Computed values

1. ordered In₀.₅Ga₀.₅P₀.₅Sb₀.₅ (No. 156): DFT (LDA) E_form -0.1 eV atom⁻¹
2. Sr2AlTaO6 (P4/mmm), +1% biaxial strain in the (001) plane: DFT-r2SCAN (001) out-of-plane strain -0.685 %